With LDA on r2SCAN+rVV10 geometries, we obtain for an isolated slab of 3 cation layers cleaved from bulk brookite TiO$_{2}$ parallel to (010) (indices defined for lattice constants 9.2, 5.4, 5.1 Å, nothing adsorbed) (remark: not checked against measurements; these methods wrongly put other TiO2 phases below rutile) a ΔE vs. bulk rutile (P42/mnm) of 533.5 meV per cation and an energy of the bulk counterpart above bulk rutile (P42/mnm) of -31.7 meV per cation.
Calculations on CH$_{3}$CHCH on the Al-terminated (001) surface of θ-phase CuAl$_{2}$ with optB88-vdW//rev-vdW-DF2 (remark: the same calculation in rev-vdW-DF2 missed its lab check) yield a formation energy referenced to gas-phase CH$_{4}$ and H$_{2}$ of 1.78 eV.
Calculations on the reaction PH3(g) → PH2* + H* (dissociative adsorption) at the two atoms of one dimer (bare Ge and bare Ge) on clean Si0.75Ge0.25(001)-2×1, strained to the lattice of Si (−1.0%) (2.36 nm² cell) with transition-state theory on RPBE//r2SCAN+rVV10 (remark: r2SCAN+rVV10 missed its lab check on barriers; one random arrangement of the alloy; the adsorbed state is at another site) yield a log10 of the rate constant in s⁻¹ from the adsorbed state at 400 °C of 4.8, a log10 of the rate constant in s⁻¹ from the adsorbed state at 600 °C of 6.5, a log10 of the rate constant in s⁻¹ from the adsorbed state at 800 °C of 7.6 and a log10 of the rate constant in s⁻¹ from the adsorbed state at 1000 °C of 8.4.
With ωB97M-V//ωB97X-D3(BJ), we obtain for gaseous GaMe2(NHMe) (name: dimethyl(methylamido)gallium) an E(cation//cation) − E(cation//neutral) of -0.54 eV.